DFT results

Q: What does PET-OMat-S (machine-learned potential) give for SrZn5Se6 (C2/m) (remark: without LO-TO splitting)?
A: The ω_max(Γ) is 224 cm-1.

Task: estimate the MS1 result for TlBiS (C2/m) (remark: doubtful: it includes the strain energy of another functional's geometry).
Answer: formation energy per atom -0.05 eV per atom